DFT results

We ran r2SCAN+rVV10 on the band of the O-H stretch of OH bonded to Al and Hf (the higher in wavenumber of 2 such; one mode per cell) at the reacting site after the step O-H* + HfCl4 → O-HfCl3* + HCl on α-Al2O3(1-102) (hydroxylated, terminal OH: 4.1 nm⁻², bridging OH: 4.1 nm⁻²) (A_cell = 1.2 nm²) (remark: the product may have lower forms) and found that its mean length of the stretching bonds is 0.962 Å and its Cartesian force constant between the bond's two atoms (along the bond) is 49.4 eV/Å².